formula & symmetry & case & measured & method & result \\
\hline
rutile WO$_2$ & - & - & - & revPBE & density of states within about 0.2 eV of the Fermi level 0.310 states/eV per atom \\
CuAlTe2 & P3m1 & at 4 GPa & CuAlTe2 (chalcopyrite, I-42d) at ambient pressure: density = 5.5 g/cm³ & PBEsol & lattice constant a 4.144 Å; lattice constant c 6.834 Å; density 5.647 g/cm³; mean distance to the nearest neighbour 2.497 Å; shortest distance from Te to its first shell of neighbours 2.467 Å; longest distance from Te to its first shell of neighbours 2.668 Å \\
In1 K1 P2 S7 & C2 & -2.25% biaxial strain parallel to (001), zero out-of-plane strain & - & LDA & electron effective mass 1.04 electron masses \\
β-Sn3N4 & P63/m & +2% biaxial strain in the (11-20) plane & - & PET-OMat-S+D3(BJ) (machine-learned potential) & energy relative to the unstrained cell 5.145 meV/atom; mean in-plane stress, positive in tension 1.682 GPa \\